Task: estimate the HSE06 result for NbMo<sub>2</sub>Si<sub>6</sub> in C222 ((001)-plane biaxial strain: +2%).
Answer: volume 14.0 Å³/atom